Calculated properties

LiLaRhSb (space group F-43m)
functional: HSE
computed direct band gap: 1.237 eV

Al₇PAs₄Sb₂ (space group No. 160), keeping the Ga₇PAs₄Sb₂ lattice
functional: HSE
computed direct band gap: 1.512 eV